formula & space group & case & theory & remark & result \\
\hline
Ti$_3$InAl$_2$ & #123 & (110) surface, thickness t = 4.0 Å & PBEsol & - & electronic density of states near the Fermi level (within about 0.2 eV) 2.168 states/eV per atom \\
TiW$_4$ & #87 & (101) surface, thickness t = 8.6 Å & r²SCAN & - & electronic density of states near the Fermi level (within about 0.2 eV) 0.791 states/eV per atom \\
TaNi5 & C2/m & (100) surface, 3.8 Å film & optB88-vdW & - & electronic density of states near the Fermi level (within about 0.2 eV) 1.435 states/eV per atom \\
Ca$_2$Zn$_3$In & #8 & (010) surface, thickness t = 6.8 Å & r2SCAN+D3(BJ)-ATM & - & electronic density of states near the Fermi level (within about 0.2 eV) 0.506 states/eV per atom \\
BaRhGe$_3$ & #107 & - & LDA & - & electronic density of states near the Fermi level (within about 0.2 eV) 0.388 states/eV per atom \\
HfV$_2$WN$_2$ & #99 & (110) surface, thickness t = 6.5 Å & PBEsol & - & electronic density of states near the Fermi level (within about 0.2 eV) 0.710 states/eV per atom \\
Ru4IrNiAl4 & P4mm & (110) surface, 4.1 Å film & LDA & - & electronic density of states near the Fermi level (within about 0.2 eV) 1.189 states/eV per atom \\
Mg5In2Ga & I4/mmm & (100) surface, 8.9 Å film & r²SCAN & doubtful & electronic density of states near the Fermi level (within about 0.2 eV) 0.360 states/eV per atom \\
PdTe & - & film, in (11$\bar{2}$0) orientation,, thickness ≈ 10 Å, Fe substituted for the outermost Pd & TM & - & electronic density of states near the Fermi level (within about 0.2 eV) 0.693 states/eV per atom; largest on-site spin moment 2.114 μB \\
La$_2$PdNiCu & #11 & - & HSEsol & - & electronic density of states near the Fermi level (within about 0.2 eV) 0.526 states/eV per atom \\
Y3Sc7 & C2/m & (010) surface, 4.7 Å film & LDA & - & electronic density of states near the Fermi level (within about 0.2 eV) 2.986 states/eV per atom \\
LaPtRhGe$_2$ & #129 & (100) surface, thickness t = 6.4 Å & r²SCAN & - & electronic density of states near the Fermi level (within about 0.2 eV) 0.698 states/eV per atom \\
Ru$_5$Rh & #12 & (100) surface, thickness t = 12.3 Å & r2SCAN+rVV10 & - & electronic density of states near the Fermi level (within about 0.2 eV) 0.967 states/eV per atom \\
Ta3IrRh2 & P4/mmm & (101) surface, 5.5 Å film & r²SCAN & - & electronic density of states near the Fermi level (within about 0.2 eV) 0.935 states/eV per atom \\
CrP4 & - & (001) film, about 11 Å thick, with As for the outermost P & vdW-DF-cx & - & electronic density of states near the Fermi level (within about 0.2 eV) 0.286 states/eV per atom; spin polarization around the Fermi energy -3.88 %; largest on-site spin moment 1.503 μB \\
YPt2Cu2 & I4/mmm & (100) surface, 7.5 Å film & PBEsol & - & electronic density of states near the Fermi level (within about 0.2 eV) 0.335 states/eV per atom \\
NbWO$_4$ & #109 & (110) surface, thickness t = 4.9 Å & HISS & - & electronic density of states near the Fermi level (within about 0.2 eV) 0.077 states/eV per atom \\
MoIr$_3$Al$_2$ & #123 & (110) surface, thickness t = 4.1 Å & r2SCAN+SOC & doubtful & electronic density of states near the Fermi level (within about 0.2 eV) 0.859 states/eV per atom \\
V$_2$MoAu & #129 & (101) surface, thickness t = 9.0 Å & HSE03 & - & electronic density of states near the Fermi level (within about 0.2 eV) 0.766 states/eV per atom \\
9R Cu & - & (0001) surface, thickness t = 12.4 Å & HSE06 & - & electronic density of states near the Fermi level (within about 0.2 eV) 0.249 states/eV per atom \\
Ge3C & Imm2 & (010) surface, 11.8 Å film & AM05 & doubtful & electronic density of states near the Fermi level (within about 0.2 eV) 0.365 states/eV per atom \\
Ca$_3$Ga$_4$Al$_2$ & #12 & - & HSE06 & - & electronic density of states near the Fermi level (within about 0.2 eV) 0.291 states/eV per atom \\
FeRh$_2$In & #225 & - & r2SCAN+rVV10 & - & electronic density of states near the Fermi level (within about 0.2 eV) 0.922 states/eV per atom; mean Fermi velocity ⟨v$_F$⟩ 2.090 10⁵ m/s; spin polarization around the Fermi energy -60.68 %; largest on-site spin moment 3.500 μB \\
MgScGa & #194 & (10$\bar{1}$0) surface, thickness t = 8.2 Å & SCAN+rVV10 & - & electronic density of states near the Fermi level (within about 0.2 eV) 1.000 states/eV per atom \\
ZrNiBi & F-43m & (110) surface, 6.6 Å film & r2SCAN+rVV10 & - & electronic density of states near the Fermi level (within about 0.2 eV) 0.665 states/eV per atom \\
NbPt2 & - & (110) film, about 10 Å thick & HSE06 & - & electronic density of states near the Fermi level (within about 0.2 eV) 0.420 states/eV per atom \\
Zr2TiC2 & C2/m & - & HSE12s & - & electronic density of states near the Fermi level (within about 0.2 eV) 0.300 states/eV per atom \\
Pd$_2$Cu$_7$ & #162 & (11$\bar{2}$0) surface, thickness t = 4.5 Å & LDA & doubtful & electronic density of states near the Fermi level (within about 0.2 eV) 0.285 states/eV per atom \\
FeCo$_2$ & #12 & (110) surface, thickness t = 13.6 Å & HSE06 & - & electronic density of states near the Fermi level (within about 0.2 eV) 0.335 states/eV per atom; spin polarization around the Fermi energy -14.33 %; largest on-site spin moment 3.345 μB \\
ScZrTe & P4/nmm & (100) surface, 12.2 Å film & HISS & - & electronic density of states near the Fermi level (within about 0.2 eV) 0.530 states/eV per atom \\
Ti$_2$MoAu & #123 & (110) surface, thickness t = 6.8 Å & r²SCAN & - & electronic density of states near the Fermi level (within about 0.2 eV) 0.915 states/eV per atom \\
PbTe3 & P4/nmm & (100) surface, 6.7 Å film & HSE12 & doubtful & electronic density of states near the Fermi level (within about 0.2 eV) 0.215 states/eV per atom \\